{"formula": "LuNbO4", "sg": "Cmmm", "xc": "SCAN", "V/N [A^3/atom]": 13}